DFT results

HSE06 run on KSrPdSb (space group Ama2) finished: calculated band gap = 0.65 eV
HSE06 run on Ca3In2As4 (space group Pnnm) finished: calculated band gap = 0.86 eV
r2SCAN run on Cr3S8 (space group R-3) finished: calculated band gap = 0.38 eV
HSE06 run on anhydrous zinc sulfate (ZnSO4) (space group I-4) finished: calculated band gap = 6.66 eV
r2SCAN+rVV10 run on CsTl4BrF4 (space group Cmcm) finished: calculated band gap = 3.35 eV
HSEsol run on CsBaBr3 (space group C2/m) finished: calculated band gap = 5.24 eV
DD-r2SCANH with spin-orbit coupling run on Rb6(As2O7)(ClO4)2 (space group R-3m) finished: calculated band gap = 7.88 eV
HSE06 run on Na3AlAs2 (space group Ibam) finished: calculated band gap = 1.68 eV